HSE03+SOC run on CaIrTa [P4/nmm], in the unit cell of CaHfIr finished: density of states within about 0.2 eV of the Fermi level = 0.626 states/eV per atom
HSEsol run on CsK2O8P2Sc [P-3m1], [11-20] axis strained uniaxially by +2.4% finished: theoretical smallest direct gap = 6.208 eV, energy relative to the unstrained cell = 3.465 meV/atom, uniaxial stress, positive in tension = 3.225 GPa